First-principles data

chalcopyrite Ga0.5Al0.5P, substitutional Pm impurity at the Ga site, in the growth that favours it most | r2SCAN with HSE06 band edges | formation energy with Fermi level at valence band top (charge +2) 3.28 eV | formation energy with Fermi level at valence band top (charge +1) 2.75 eV | formation energy with Fermi level at valence band top (charge 0) 2.45 eV | formation energy with Fermi level at valence band top (charge -2) 7.86 eV
LaAs2 (space group P21/c, No. 14), H interstitial, in the growth that favours it most | r2SCAN+rVV10 with HSE06 band edges (remark: further charges may be stable) | formation energy with Fermi level at valence band top (charge +1) 1.10 eV | formation energy with Fermi level at valence band top (charge -1) 1.86 eV
NaCaSiO3(OH) (space group P21, No. 4), O vacancy, site 2a at 0.29 0.69 0.29, in the growth that favours it most | r2SCAN with HSE06 band edges (remark: further charges may be stable) | formation energy with Fermi level at valence band top (charge +2) -1.84 eV | formation energy with Fermi level at valence band top (charge +1) 0.89 eV | formation energy with Fermi level at valence band top (charge 0) 2.47 eV
Rb3Ac2BiS6 (space group C2/m, No. 12), substitutional Ho impurity at the Bi site, in the growth that favours it most | r2SCAN+rVV10 with HSE06 band edges | formation energy with Fermi level at valence band top (charge 0) 0.25 eV | formation energy with Fermi level at valence band top (charge -1) 4.07 eV | formation energy with Fermi level at valence band top (charge -2) 8.12 eV
Cu2MgSiTeSe3 (space group Cm, No. 8), substitutional Zn impurity at the Cu site, in the growth that favours it most | r2SCAN with HSE06 band edges (remark: further charges may be stable) | formation energy with Fermi level at valence band top (charge +1) -0.10 eV | formation energy with Fermi level at valence band top (charge -1) 3.74 eV
In2Se3 (space group Cc, No. 9), Se-on-In antisite defect, site 4a at 0.03 0.26 0.5, in the growth that favours it most | r2SCAN+rVV10 with HSE06 band edges (remark: further charges may be stable) | formation energy with Fermi level at valence band top (charge +3) 0.78 eV | formation energy with Fermi level at valence band top (charge +2) 0.93 eV | formation energy with Fermi level at valence band top (charge +1) 0.94 eV | formation energy with Fermi level at valence band top (charge 0) 1.20 eV | formation energy with Fermi level at valence band top (charge -1) 1.88 eV
Ba3SrTi4O12 (space group I4mm), Ti vacancy, in the growth that favours it most | r2SCAN with HSE06 band edges (remark: further charges may be stable; By its imaginary polar vibration the perfect crystal would distort at 0 K, and these numbers are for the undistorted form) | formation energy with Fermi level at valence band top (charge +2) 3.42 eV | formation energy with Fermi level at valence band top (charge +1) 3.73 eV | formation energy with Fermi level at valence band top (charge 0) 4.76 eV | formation energy with Fermi level at valence band top (charge -1) 5.90 eV | formation energy with Fermi level at valence band top (charge -2) 7.49 eV | formation energy with Fermi level at valence band top (charge -4) 8.57 eV
alpha-AgGaO2 (space group R-3m, No. 166), substitutional C impurity at the O site, in equilibrium with the phases into which the crystal would decompose | r2SCAN with HSE06 band edges (remark: further charges may be stable) | formation energy with Fermi level at valence band top (charge +4) 6.29 eV | formation energy with Fermi level at valence band top (charge +3) 6.64 eV | formation energy with Fermi level at valence band top (charge +2) 7.28 eV | formation energy with Fermi level at valence band top (charge +1) 7.88 eV | formation energy with Fermi level at valence band top (charge 0) 8.67 eV | formation energy with Fermi level at valence band top (charge -1) 10.32 eV
ordered Ga0.5Al1.5O3 (space group P-1, No. 2), substitutional Si impurity at the Al site, site 2i at 0.2 0.7 0.18, in the growth that favours it most | r2SCAN with HSE06 band edges (remark: further charges may be stable) | formation energy with Fermi level at valence band top (charge +1) -3.00 eV | formation energy with Fermi level at valence band top (charge -1) 8.35 eV
BaSnF6 (space group R-3, No. 148), substitutional O impurity at the F site, in the growth that favours it most | r2SCAN with HSE06 band edges | formation energy with Fermi level at valence band top (charge +2) -1.12 eV | formation energy with Fermi level at valence band top (charge +1) 0.10 eV | formation energy with Fermi level at valence band top (charge 0) 1.95 eV | formation energy with Fermi level at valence band top (charge -1) 6.51 eV
ZnAl10O16 (space group R3m, No. 160), Al self-interstitial, in the growth that favours it most | r2SCAN with HSE06 band edges (remark: further charges may be stable) | formation energy with Fermi level at valence band top (charge +3) -9.73 eV
monoclinic RbTaO3, substitutional Pm impurity at the Rb site, site 4i at 0.34 0 0.26, in the growth that favours it most | r2SCAN with HSE06 band edges (remark: further charges may be stable) | formation energy with Fermi level at valence band top (charge +2) -6.54 eV